Simulation summary

According to HSE06+D3(BJ), NbTeS4 (C2/m, no. 12) has a DOS within ~0.4 eV of EF of 0.404 states/eV per atom and a highest Γ-point phonon frequency of the simulation cell of 349.8 cm-1.